Calculated properties

formula  symmetry  case  functional  remark  result
tetragonal LuInOSe2  P4/nmm  -  DFT (r2SCAN)  -  Hill shear modulus 33.41 GPa; Hill-averaged Young's modulus 88.18 GPa; elastic modulus C11 144.3 GPa; elastic modulus C12 49.28 GPa; elastic modulus C13 57.10 GPa
K3RbGe2As4  Cm  -1% uniaxial strain along [100]  MACE-MPA-0+D3(BJ) (machine-learned potential)  -  volume per atom 30.4 Å³ per atom
ZrMn2O6  P-31m  at 10 GPa  DFT-PBEsol  not the ground state  volume per atom 9.8 Å³ per atom
orthorhombic iridium palladium oxide IrPdO4  Cmmm  ε_biax = +2.25% in the (001) plane  DFT-PBEsol  doubtful  strain energy E_s 10.40 meV per atom; half-trace of the in-plane stress tensor (compression negative) 6.510 GPa
orthorhombic MgPt5 intermetallic  Cmmm  -  mBEEF  -  DOS near E_F (about ±0.2 eV) 0.746 states/eV per atom
tetragonal Ta2AuAl intermetallic  P4/mmm  -  DFT-PBEsol  doubtful  ρ(300 K) 19.5 uOhm cm
rhombohedral indium aluminum antimonide In2Al5Sb7  R3m  -  MGGAC  -  hole conductivity effective mass (directional harmonic mean) 0.291 m0
trigonal CaInO6I  P312  -  DFT (r2SCAN)  without LO-TO splitting  maximum zone-center phonon frequency (no LO-TO splitting) 699 cm-1
monoclinic cadmium chloride CdCl3  C2  -  hybrid DFT (HSE06)  -  E_form -0.83 eV/atom
trigonal potassium lanthanum lead fluoride KLaPbF6  P3  -  SevenNet-0 (machine-learned potential)  -  Hill shear modulus 21.71 GPa; Hill-averaged Young's modulus 56.35 GPa; elastic modulus C11 77.95 GPa; elastic modulus C12 37.91 GPa; elastic modulus C13 27.42 GPa; elastic modulus C33 77.71 GPa
tetragonal Ca2Ag2SeTeF2  P4mm  cell parameters taken from Sr2Ag2SeTeF2  PBE0  without LO-TO splitting  maximum zone-center phonon frequency (no LO-TO splitting) 259 cm-1
triclinic scandium lanthanum bismuth oxide Sc4La3BiO12  P1  ε_biax = +2% in the (001) plane  DFT-PBEsol  -  strain energy E_s 6.845 meV per atom; half-trace of the in-plane stress tensor (compression negative) 4.128 GPa